Computed values

## Fe4Pt5Ni (P4/mmm)
EAM (force field) results
remark: without LO-TO splitting
maximum zone-center phonon frequency (no LO-TO splitting): 238 cm⁻¹